Calculations on the reaction Zn* + 2 HCl(g) + CH3CN(g) → Zn vacancy holding 2 H + ZnCl2(CH3CN)(g) at a top Zn atom (originally bonded to 3 O) on bare (10-10) surface of wurtzite ZnO (1.34 nm² supercell) with RPBE//r2SCAN+rVV10 (remark: not checked against measurements) yield an overall reaction energy per atom removed of -1.96 eV.
Calculations on the reaction Zr* + 4 F* + 2 HBr(g) → Zr vacancy + ZrF2Br2(g) + 2 HF(g) at a top Zr atom (originally bonded to 6 F) on β-ZrF4 (100) surface (1.54 nm² supercell) with r2SCAN+rVV10 (remark: this method missed its lab check on which materials etch) yield an overall reaction energy per atom removed of 3.81 eV.